Calculated properties

At the HSE06 hybrid DFT level, a Zr interstitial in diamond cubic Si [Fd-3m, #227] (charge +2, spin 1, about C3v symmetry, nucleus: Si with 4 Si at 2.35 to 2.53 Å and 1 Zr at 2.79 Å, 2.79 Å from the atom with the most spin, mean of 3 alike) shows a net spin within the atom's Voronoi cell of 0.076 electrons, a site-projected net spin of p character (PAW sphere) of 0.012 electrons and a d-orbital spin population in the atom's PAW sphere of 0.004 electrons.